Simulation summary

With r2SCAN + SOC, we obtain for SnMo6Se8 Chevrel phase (structure optimized with r2SCAN) a ρ₀λ product along a (constant mean free path approximation) of 76.3 ×10⁻¹⁶ Ω m², a product of bulk resistivity and electron mean free path for current along c, with constant mean free path of 51.3 ×10⁻¹⁶ Ω m² and a ρλ (constant λ, from direction-averaged σ) of 65.6 ×10⁻¹⁶ Ω m².